{"compound": "rhombohedral Ti4TaNi5Sn5", "space_group": "R3m", "method": "DFT-r2SCAN", "mean Bader basin volume V_Bader of Ti [Å^3]": 11.3, "mean Bader basin volume V_Bader of Ta [Å^3]": 16.2, "mean Bader basin volume V_Bader of Ni [Å^3]": 16.7, "mean Bader basin volume V_Bader of Sn [Å^3]": 22.8}
{"compound": "monoclinic C14S4F8", "space_group": "P21/c", "method": "r2SCAN+rVV10", "mean Bader basin volume V_Bader of C [Å^3]": 8.6, "mean Bader basin volume V_Bader of S [Å^3]": 24.4, "mean Bader basin volume V_Bader of F [Å^3]": 15.3}
{"compound": "Gd3AgSnS7", "space_group": "P63", "method": "DFT-r2SCAN", "mean Bader basin volume V_Bader of Ag [Å^3]": 17.8, "mean Bader basin volume V_Bader of Gd [Å^3]": 16.9, "mean Bader basin volume V_Bader of Sn [Å^3]": 16.1, "mean Bader basin volume V_Bader of S [Å^3]": 25.7}
{"compound": "cubic ScCrO3", "space_group": "P213", "method": "r2SCAN+U", "mean Bader basin volume V_Bader of Sc [Å^3]": 8.5, "mean Bader basin volume V_Bader of Cr [Å^3]": 8.2, "mean Bader basin volume V_Bader of O [Å^3]": 12.5}